Calculated properties

Compound & Method & Remark & φ$_{Bn}$ [eV] & φ$_{Bp}$ [eV] \\
\hline
Im-3m V(100) on P4/nmm AgLaOS(001), fit 2 & r2SCAN+rVV10 with HSE06 band edges & this method failed a lab check: a barrier's change between two metals on one substrate & 0.839 & 1.55 \\